Calculated properties

LAK predicts that the (110) surface of GdVO4 (I41/amd) (5.1 Å film) (remark: doubtful: it includes the strain energy of another functional's geometry) has a surface energy γ of 0.93 J m-2.